Simulation summary

Task: estimate the r²SCAN result for Ru$_5$CuSi$_4$ [#123].
Answer: absorption of a small sphere in water (400 to 700 nm) 14 μm²/μm³ and absorption of a small sphere in water (700 to 1350 nm) 6.7 μm²/μm³

Task: estimate the r²SCAN result for Ca3Ti2O7 [I4/mmm].
Answer: shear modulus 97.2 GPa, Young's modulus 244 GPa, Poisson ratio 0.26, density 3.79 g/cm³, hydrostatic bulk modulus 167 GPa and universal anisotropy index 0.07
In experiments on Ca3Ti2O7 (Cmc21), the density is 3.75 g/cm³ (annealed at 1200 C).

Task: estimate the r2SCAN+U result for K$_3$PuCl$_6$ [#148].
Answer: volume 35.1 Å³ per atom

Task: estimate the r²SCAN result for MnRhGe [#189].
Answer: field gradient Vzz (Mn) -2.13 ×10²¹ V/m², field gradient's asymmetry (Mn) 0.44, quadrupole coupling size (Mn) 17.0 MHz, highest NQR line (Mn) 4.92 MHz, field gradient Vzz (Rh) -0.48 ×10²¹ V/m² and field gradient's asymmetry (Rh) 0.10